{"formula": "Ti-W compound TiW₃", "sg": "Cmmm", "case": "(0 1 0) face, 6.7 Å film", "xc": "PBE", "computed Eg [eV]": 0.0}